{"compound": "AlAgZr", "space_group": "P6_3/mmc, no. 194", "system": "point defect Zn_Al, 1 out of 12", "method": "r2SCAN+SOC", "remark": "doubtful: it includes the strain energy of another functional's geometry", "energy of substitution [eV]": 0.40}
{"compound": "Cu4Ag5", "space_group": "Fmm2, no. 42", "method": "PBEsol", "lowest zone-centre optic mode frequency (negative when imaginary) [cm-1]": 75.78}
{"compound": "NiCaSi2", "space_group": "C2/c, no. 15", "system": "point defect Pb_Si (4-fold site), 1 out of 16", "method": "PBEsol", "energy of substitution [eV]": 1.95}
{"compound": "ReO2F3", "space_group": "P2_1/c, no. 14", "system": "point defect N_O (site 2 of 2), 1 out of 16", "method": "PBEsol0", "computed HOMO-LUMO energy gap ΔE_HL [eV]": 3.664, "net magnetic moment of the simulation cell (spin only) [μB]": 1, "largest atomic spin magnetic moment [μB]": 0.543}